DFT results

gas-phase dissociative electron attachment e⁻ + GaMe(iPr) → Ga(iPr) + CH3⁻ | CCSD(T)//ωB97X-D3(BJ) (remark: not checked against measurements) | thermochemical reaction threshold ΔE(0 K): 1.37 eV
gas-phase dissociative ionization e⁻ + SnMeCl → SnMe + Cl⁺ + 2 e⁻ | r2SCAN-D4//ωB97X-D3(BJ) (remark: not checked against measurements) | thermochemical reaction threshold ΔE(0 K): 17.05 eV
gas-phase ion-pair formation e⁻ + GeH3(OMe) → GeH3⁻ + OCH3⁺ (rearranged) + e⁻ | B2GP-PLYP-D3(BJ)//ωB97X-D3(BJ) (remark: not checked against measurements) | thermochemical reaction threshold ΔE(0 K): 9.40 eV
gas-phase dissociative electron attachment e⁻ + SnH2Me2 → SnHMe2 + H⁻ | B2GP-PLYP-D3(BJ)//ωB97X-D3(BJ) (remark: not checked against measurements) | thermochemical reaction threshold ΔE(0 K): 2.65 eV
gas-phase dissociative ionization e⁻ + GeEt2 → GeEt + C2H5⁺ + 2 e⁻ | CCSD(T)//ωB97X-D3(BJ) (remark: not checked against measurements) | thermochemical reaction threshold ΔE(0 K): 10.68 eV
gas-phase dissociative electron attachment e⁻ + MoCl4(OMe) → MoCl3(OMe) + Cl⁻ | r2SCAN-D4//ωB97X-D3(BJ) (remark: not checked against measurements) | thermochemical reaction threshold ΔE(0 K): -0.96 eV
gas-phase SnH2(NH2)⁺ production via e⁻ + SnH2(NH2)2 → SnH2(NH2)⁺ + NH2 + 2e⁻ | CCSD(T)//ωB97X-D3(BJ) (remark: not checked against measurements) | thermochemical reaction threshold ΔE(0 K): 10.09 eV
gas-phase ion-pair formation e⁻ + SiEt(NMe2) → Si(NMe2)⁺ + C2H5⁻ + e⁻ | PBE0-D3(BJ)//ωB97X-D3(BJ) (remark: not checked against measurements) | thermochemical reaction threshold ΔE(0 K): 9.67 eV
dissociative ionization of gaseous AlCl2(OH) into AlCl(OH) + Cl⁺ + 2 e⁻ by electron impact | ωB97M-V//ωB97X-D3(BJ) (remark: not checked against measurements) | thermochemical reaction threshold ΔE(0 K): 18.08 eV
gas-phase ion-pair formation e⁻ + Mo(CO)2(PMe3) → Mo(CO)2⁻ + PMe3⁺ + e⁻ | PBE0-D3(BJ)//ωB97X-D3(BJ) (remark: not checked against measurements) | thermochemical reaction threshold ΔE(0 K): 8.82 eV
gas-phase ion-pair formation e⁻ + GaF3(SMe2) → GaF2(SMe2)⁺ + F⁻ + e⁻ | B2GP-PLYP-D3(BJ)//ωB97X-D3(BJ) (remark: not checked against measurements) | thermochemical reaction threshold ΔE(0 K): 9.00 eV
the gas-phase dissociative ionization e⁻ + SnCl4(NHMe2) → SnCl4⁺ + HNMe2 + 2 e⁻ | r2SCAN-D4//ωB97X-D3(BJ) (remark: not checked against measurements) | thermochemical reaction threshold ΔE(0 K): 11.87 eV